Simulation summary

r²SCAN gives CrNi$_{3}$Sb$_{4}$ in P$\bar{3}$m1 a perceptual lightness L* of 76, an a* coordinate in CIELAB color space of 3, a b* coordinate in CIELAB colour space of 7 and a C* value in CIELAB color space of 8.
r²SCAN gives UBN in Cmcm a perceptual lightness L* of 75, an a* coordinate in CIELAB color space of -1, a b* coordinate in CIELAB colour space of 3 and a C* value in CIELAB color space of 3.
r²SCAN gives ScPdAu6 in C2/m a perceptual lightness L* of 76, an a* coordinate in CIELAB color space of 2, a b* coordinate in CIELAB colour space of -3 and a C* value in CIELAB color space of 3.
r²SCAN predicts that Ag$_{2}$Au$_{3}$Ga in C2/c has a perceptual lightness L* of 92, an a* coordinate in CIELAB color space of -4, a b* coordinate in CIELAB colour space of 18 and a C* value in CIELAB color space of 18.